At the DFT (r2SCAN) level, ilmenite CdTiO$_{3}$ [#148] shows an n-type DOS effective mass of 8.3 m_e, an effective DOS N$_{c}$ (T = 300 K) of 6e+20 cm⁻³, an energy difference between the first and second conduction bands of 0.41 eV, an effective mass (holes) of 2.0 m_e, a hole density-of-states effective mass of 9.6 m_e and a valence-band effective DOS at room temperature of 7.4e+20 cm⁻³. At the r²SCAN+rVV10 level, Cs$_{2}$AuHgCl [#129] shows an n-type DOS effective mass of 1.3 m_e, an effective DOS N$_{c}$ (T = 300 K) of 3.6e+19 cm⁻³, an energy difference between the first and second conduction bands of 1.30 eV, an effective mass (holes) of 0.20 m_e, a hole density-of-states effective mass of 0.50 m_e and a valence-band effective DOS at room temperature of 8.9e+18 cm⁻³. According to r²SCAN+U, MgMnCm$_{2}$O$_{6}$ [#14] has an n-type DOS effective mass of 11 m_e, an effective DOS N$_{c}$ (T = 300 K) of 8.6e+20 cm⁻³, an energy separation to the next conduction band of the same spin of 0.00 eV, an effective mass (holes) of 19 m_e, a hole density-of-states effective mass of 16 m_e and a valence-band effective DOS at room temperature of 1.6e+21 cm⁻³. At the r²SCAN+U level, Pb2VO(PO4)2 [P21/c] shows an n-type DOS effective mass of 13 m_e, an effective DOS N$_{c}$ (T = 300 K) of 1.1e+21 cm⁻³, an energy separation to the next conduction band of the same spin of 0.00 eV, an effective mass (holes) of 19 m_e, a hole density-of-states effective mass of 11 m_e and a valence-band effective DOS at room temperature of 8.6e+20 cm⁻³. At the r²SCAN+U level, Li5Ni4AlO10 [P1] shows an n-type DOS effective mass of 5.2 m_e, an effective DOS N$_{c}$ (T = 300 K) of 3e+20 cm⁻³, an energy separation to the next conduction band of the same spin of 0.09 eV, an effective mass (holes) of 2.7 m_e, a hole density-of-states effective mass of 3.6 m_e and a valence-band effective DOS at room temperature of 1.7e+20 cm⁻³. At the DFT (r2SCAN) level, NaTbSeS [R3m] shows an n-type DOS effective mass of 1.4 m_e, an effective DOS N$_{c}$ (T = 300 K) of 4e+19 cm⁻³, an energy difference between the first and second conduction bands of 2.45 eV, an effective mass (holes) of 0.86 m_e, a hole density-of-states effective mass of 1.7 m_e and a valence-band effective DOS at room temperature of 5.7e+19 cm⁻³. According to DFT (r2SCAN), CaFe2O4-type SrY$_{2}$O$_{4}$ has an n-type DOS effective mass of 0.86 m_e, an effective DOS N$_{c}$ (T = 300 K) of 2e+19 cm⁻³, an energy difference between the first and second conduction bands of 0.34 eV, an effective mass (holes) of 3.0 m_e, a hole density-of-states effective mass of 2.9 m_e and a valence-band effective DOS at room temperature of 1.2e+20 cm⁻³. At the r²SCAN+rVV10 level, Rb$_{3}$Np$_{3}$SnS$_{8}$ [#166] shows an n-type DOS effective mass of 4.5 m_e, an effective DOS N$_{c}$ (T = 300 K) of 2.4e+20 cm⁻³, an energy separation to the next conduction band of the same spin of 0.00 eV, an effective mass (holes) of 1.1 m_e, a hole density-of-states effective mass of 2.7 m_e and a valence-band effective DOS at room temperature of 1.1e+20 cm⁻³. According to r²SCAN+rVV10, SbPoBr [#156] has an n-type DOS effective mass of 0.11 m_e, an effective DOS N$_{c}$ (T = 300 K) of 9.7e+17 cm⁻³, an energy difference between the first and second conduction bands of 0.91 eV, an effective mass (holes) of 0.24 m_e, a hole density-of-states effective mass of 0.23 m_e and a valence-band effective DOS at room temperature of 2.8e+18 cm⁻³. At the DFT (r2SCAN) level, Sr$_{3}$CaPa$_{2}$N$_{6}$ [#12] shows an n-type DOS effective mass of 0.72 m_e, an effective DOS N$_{c}$ (T = 300 K) of 1.5e+19 cm⁻³, an energy difference between the first and second conduction bands of 0.54 eV, an effective mass (holes) of 2.2 m_e, a hole density-of-states effective mass of 4.6 m_e and a valence-band effective DOS at room temperature of 2.5e+20 cm⁻³. According to r²SCAN+rVV10, La2SnI2 [P-3m1] has an n-type DOS effective mass of 1.1 m_e, an effective DOS N$_{c}$ (T = 300 K) of 2.8e+19 cm⁻³, an energy difference between the first and second conduction bands of 1.39 eV, an effective mass (holes) of 1.6 m_e, a hole density-of-states effective mass of 3.1 m_e and a valence-band effective DOS at room temperature of 1.3e+20 cm⁻³. According to r²SCAN+U, Rb$_{3}$PbNi$_{2}$F$_{9}$ [#164] has an n-type DOS effective mass of 5.6 m_e, an effective DOS N$_{c}$ (T = 300 K) of 3.4e+20 cm⁻³, an energy separation to the next conduction band of the same spin of 0.07 eV, an effective mass (holes) of 2.3 m_e, a hole density-of-states effective mass of 3.3 m_e and a valence-band effective DOS at room temperature of 1.5e+20 cm⁻³.